At the DFT-r2SCAN level, NbW2MoSi8 [Cmmm] shows a total EPC strength λ of 0.230 and an average distance an electron travels between collisions at 300 K of 10.81 nm.
At the DFT-r2SCAN level, MgCdZnTe3 [Cm] shows an average distance from the Te site to its 4 nearest neighbors of 2.764 Å.
At the DFT-r2SCAN level, WIr [Cmmm] shows a density of states within about 0.2 eV of the Fermi energy of 0.683 states/eV per atom, an average Fermi velocity of 4.217 10⁵ m/s, a Drude ħω_p (rms average over x, y and z) of 5.202 eV and a ⟨ρλ⟩ (orientational average) of 9.554 10⁻¹⁶ Ω m².
At the SG4 level, Cs2SF4Cl2 [I4/m] (on the lattice of Cs2SeF4Cl2) shows an ε∞ (isotropic average) of 2.415, a n_avg (long-wavelength limit, mean over directions) of 1.554 and a refractive index difference ne − no of 0.191.
According to rMS-RPBEl, Al2CS [I-42d] (remark: doubtful) has a harmonic mean of the directional hole effective masses of 0.510 m0.
According to BLYP, ZrTiRh [P4/nmm] has a formation energy of -0.6 eV/atom.
According to SevenNet-0 (machine-learned potential), Hf4ZrTiN4 [P2/m] has a compression modulus of 197 GPa.
According to DFT-r2SCAN, Be2Zn4S2TeSe3 [C2] has an electron effective mass of 0.20 m0.
According to r²SCAN+SOC, Ta2MoAu [Fm-3m] has a density of states within about 0.2 eV of the Fermi energy of 0.635 states/eV per atom and an average Fermi velocity of 4.220 10⁵ m/s.
According to DFT-HSE06, MgSi [Pnma] has a density of states within about 0.4 eV of the Fermi energy of 0.252 states/eV per atom.
At the DFT (LDA) level, YInSe2 [R-3m] shows a calculated band gap Eg of 0.7 eV.
At the WC level, Ti3Ru4Cu [Pmmm] shows a density of states within about 0.2 eV of the Fermi energy of 0.681 states/eV per atom.
At the HSE12s+SOC level, Hf2SiGe3N8 [C2/m] shows a calculated band gap Eg of 1.5 eV.
According to MACE-MPA-0 (machine-learned potential), Ge3Sn2C3 [Fmm2] has an atomic volume of 16 Å^3/atom.
At the PET-OMat-S (machine-learned potential) level, MgCd4S2Se3 [Imm2] shows a compression modulus of 48 GPa.
At the DFT-PBEsol level, RhAgCu2 [Pmm2] shows an atomic volume of 13 Å^3/atom.
At the SCAN level, SiGe [R3] (at 7.5 GPa) shows a density of states within about 0.2 eV of the Fermi energy of 0.105 states/eV per atom.
According to optPBE-vdW, HfZr2Ti3Nb3Pd3 [Cmm2] has a density of states within about 0.4 eV of the Fermi energy of 1.006 states/eV per atom and a ΔE_mix vs. P4mm HfTiNbPd and P4mm ZrTiNbPd of 0.311 meV/atom.
At the DFT-PBEsol level, Ga5Al3N7P [P3m1] shows a formation energy of -0.7 eV/atom.
At the DFT-PBEsol level, RbYSTe [R3m] (on the lattice of CsYSTe) shows a lowest Γ-point phonon frequency excluding acoustic modes (imaginary reported as negative) of 55.88 1/cm, an ε∞ (isotropic average) of 6.098, a n_avg (long-wavelength limit, mean over directions) of 2.469 and a refractive index difference ne − no of -0.419.
According to DFT-HSE06, CuHg2GaTe4 [Cm] (on the lattice of CuHg2InTe4) has a calculated minimum direct band gap of 0.177 eV.
According to DFT-PBEsol, Al6Pb5 [R-3c] has an elastic modulus C44 of 15.23 GPa, a Poisson's ratio (Hill) of 0.327, a longitudinal acoustic velocity (polycrystalline average) of 3.053 km/s, a S-wave velocity of the polycrystalline material of 1.547 km/s and a Debye temperature from elastic constants of 173.2 K.
According to DFT-r2SCAN, NbCoGa2 [P4/mmm] has a crystallographic density Dx of 8.663 g/cm3, an average nearest-neighbor distance of 2.558 Å, a cell parameter a of 2.891 Å, a unit cell dimension c of 6.678 Å and an average distance from the Nb site to its 12 nearest neighbors of 2.851 Å.
At the DFT-PBEsol level, KLiSe [P-6m2] shows an elastic modulus C13 of 7.76 GPa, an elastic modulus C33 of 40.54 GPa, an elastic modulus C44 of 11.12 GPa, a Poisson's ratio (Hill) of 0.233, a longitudinal acoustic velocity (polycrystalline average) of 4.089 km/s and a S-wave velocity of the polycrystalline material of 2.414 km/s.